Calculated properties

## BiSbSeTe2 in R3m, biaxially strained by +3.6% in the (0001) plane
PBE+D3(BJ) results
atomic volume: 32 Å³/atom

## B2TaNbO8 in I-4m2, +1% uniaxial strain along [110]
MACE-MPA-0 (machine-learned potential) results
atomic volume: 9 Å³/atom

## Pb3CdTe4 in Imma
r²SCAN results
atomic volume: 33 Å³/atom

## CoAuCu2Sn4 in P3m1, uniaxially strained by -3% along [11-20]
r²SCAN results
atomic volume: 19 Å³/atom